r²SCAN + defect scattering theory predicts that a calcium substitutional in Ir (space group Fm-3m) (remark: spin-orbit coupling would change it) has a residual resistivity in the dilute limit of 3.95 μΩ cm per at.%.
rev-vdW-DF2 gives solid Pd(C8H11O2)2 (C8H11O2 has SMILES CC(=O)C1=C([O-])CCCC1) (molecular crystal, orthorhombic, Pbca, Z = 4) a density of 1.743 g/cm³, a shortest lattice constant of 6.611 Å, a middle lattice constant of 14.007 Å and a longest lattice constant of 15.833 Å.
transition-state theory on rev-vdW-DF2//r²SCAN+rVV10 predicts that trimethylaluminium adsorbed on amorphous Si3N4 surface with 4.3 NH2 nm⁻² and 4.3 NH nm⁻² (supercell area 1.16 nm², p_gas = 10 Pa) (remark: not checked against measurements; one patch of a glass that a learned potential made; the slab has a lower form) has a log10 of the equilibrium fractional coverage by the intact molecule, ignoring reactions (250 °C) of -1.5.
r²SCAN on r²SCAN+rVV10 geometries gives a surface Si atom (bonded to 4 Ni and Si, and to C of the adsorbate; 0.2 Å above the adsorbate-free surface's top heavy atom) beside reacted AlMeCl2 (split into AlCl2 (on Ni and Si) and CH3 (on Si)) on bare NiSi(010), in the setting Pnma, whose b is the shortest axis (coverage 0.89 per nm²) (remark: the thin slab distorts; the surface is metastable, as it has a lower form; other products may be lower) a Bader charge of Si (ground state) of 0.99 e and a Bader charge of Si (with the core hole, counting its charge) of 0.06 e.
PBE0-D3(BJ)//ωB97X-D3(BJ) predicts that the gas-phase electron-impact dissociative ionization e + GaH(OH) → GaH⁺ + OH + 2e (remark: not checked against measurements) has a thermochemical threshold energy at 0 K of 11.27 eV.
LAK on r²SCAN geometries predicts that an In atom (neighbours O at 2.10, 2.12, 2.13, 2.14 and 2.30 Å; H at 2.18 Å; nearest metal Zn at 2.85 Å; 2.18 Å from the defect) at an O vacancy holding two H (charge +1; as H2; the missing O was bonded to 2 In, 1 Ga and 1 Zn; nearest metals Zn at 2.2 Å, Ga at 2.3 Å, In at 2.6 Å, In at 2.6 Å and Ga at 3.2 Å) in low-density amorphous InGaZnO4 (4.75 g/cm³) (remark: not checked against measurements; a learned potential made the glass; the isotropic part lacks core polarization; this form is never the stable one in HSE06) has an isotropic ¹¹⁵In hyperfine coupling of 377 MHz, a principal ¹¹⁵In hyperfine value (smallest in size) of 353 MHz, a principal ¹¹⁵In hyperfine value (middle in size) of 355 MHz and a principal ¹¹⁵In hyperfine value (largest in size) of 422 MHz.
r²SCAN+rVV10 gives Cr(CO)6 on am-HfO2 with a surface OH concentration of 6.7×10¹⁴ cm⁻² (coverage 0.84 × 10¹⁴ cm⁻², molecular state) (remark: one small patch, and a learned potential made the glass) a shortest hydrogen bond (O-H···O, from the surface's H to the acceptor) of 2.11 Å and a largest change in Cr-C bond length on adsorption of 0.013 Å.
GGA-PBEsol predicts that ruthenium-vacancy-assisted migration of ruthenium-site silicon in Ru (path: the lowest for long-range travel) (remark: a rival form or path lies close; this method missed its lab check) has a lowest principal value of the saddle's elastic dipole less the ground state's orientation average (positive if it expands the crystal) of -2.1 eV, a middle principal value of the saddle's elastic dipole less the ground state's orientation average (positive if it expands the crystal) of 1.5 eV and a highest principal value of the saddle's elastic dipole less the ground state's orientation average (positive if it expands the crystal) of 12.5 eV.
r²SCAN predicts that a vacancy of N next to interstitial H in wurtzite GaN (space group P63mc) (charge 0, Cs symmetry, local vibrational mode: the highest of 3, an asymmetric Ga-H-Ga stretch) (remark: rough, as the stretch pulls hard on its neighbours) has an isotope shift of the harmonic wavenumber (D in place of the defect's H) of -511.6 cm-1 and a harmonic H/D wavenumber ratio (D in place of the defect's H) of 1.401.
optB88-vdW//rev-vdW-DF2 gives Al(CH3CH(CH2)CH3)2(dmap) adsorbed on Al/Ni-terminated NiAl(110) (dmap: 1-dimethylamino-2-propoxide) (remark: the same calculation in rev-vdW-DF2 missed its lab check) an adsorption energy (negative if bound) of -2.03 eV and a formation energy (against Al(s), CH4(g), H2O(g), NH3(g) and H2(g)) of 5.71 eV.
GGA-PBEsol predicts that diffusion of the Al self-interstitial along the coincidence interface of Al3Sc(111) with Ta-terminated WC-type TaN(0001) (coincidence-site match of 1:4 surface cells, θ = 0°, TaN strain -1.6%, -1.6%) (remark: the same calculation in r2SCAN missed its lab check; an idealized interface) has a migration barrier (along [10-1]) of 0.32 eV, a migration barrier (along [-12-1]) of 0.32 eV, a migration barrier in the easiest direction minus the bulk's of 0.28 eV and a migration barrier in the easiest direction minus the bulk's, plus the segregation energy of -0.70 eV.
r²SCAN on HSE06 geometries gives the germanium–nitrogen complex (Ge_{In}–N_{O}) in bixbyite In2O3 (+1 charge state, spin-1/2, at the In site with 6 O neighbors at an average distance of 2.18 Å, near-C1 symmetry) (remark: this charge is never the stable one) a net spin on all the Ge atoms of -0.01 electrons, a net spin on all the In atoms of 0.00 electrons, a net spin on all the N atoms of 0.81 electrons and a net spin on all the O atoms of 0.21 electrons.